r2SCAN meta-GGA gives the (110) face of CoMnRuV (space group F-43m, #216) (6.2 Å slab) (remark: doubtful) a density of states within about 0.2 eV of the Fermi level of 0.804 states/eV per atom, a spin polarisation near the Fermi level of -28.73 % and a largest spin moment on one atom of 4.009 μB.